Computed values

Sr3Pd4Zn4 in Immm
functional: DFT (r2SCAN)
cell volume per atom: 22.1 A^3/atom

La3Mg3PtAu2 in P-62m
functional: DFT (r2SCAN)
cell volume per atom: 24.8 A^3/atom

Co8NiSi4B2 in I-42m
functional: DFT (r2SCAN)
cell volume per atom: 10.0 A^3/atom

SrAg3Ga3 in P21/m
functional: DFT (r2SCAN)
cell volume per atom: 20.9 A^3/atom

ZrMoMn in Imma
functional: DFT (r2SCAN)
cell volume per atom: 16.9 A^3/atom

Fe3Pd6Al in P21/m
functional: DFT (r2SCAN)
cell volume per atom: 14.1 A^3/atom

MnNiPdGa in F-43m
functional: DFT (r2SCAN)
cell volume per atom: 13.4 A^3/atom

LaRhAuGe2 in P4/nmm
functional: DFT (r2SCAN)
cell volume per atom: 19.8 A^3/atom

BaIr2Ga2 in Fddd
functional: DFT (r2SCAN)
cell volume per atom: 21.6 A^3/atom

Pd5Au2Bi in I4/mmm
functional: DFT (r2SCAN)
cell volume per atom: 16.6 A^3/atom

TiNbPd6 in P4/mmm
functional: DFT (r2SCAN)
cell volume per atom: 15.1 A^3/atom

RaAl2O(BO3)2 in R32
functional: DFT (r2SCAN)
cell volume per atom: 15.3 A^3/atom

FeNiIr2 in I4/mmm
functional: DFT (r2SCAN)
cell volume per atom: 12.9 A^3/atom

Cs2LiPaSe4 in P2/m
functional: r²SCAN+rVV10
cell volume per atom: 31.3 A^3/atom

Mn4In4Se5S5 in Cm
functional: r²SCAN+rVV10
cell volume per atom: 23.6 A^3/atom

HoPtIn in P-62m
functional: DFT (r2SCAN)
cell volume per atom: 21.3 A^3/atom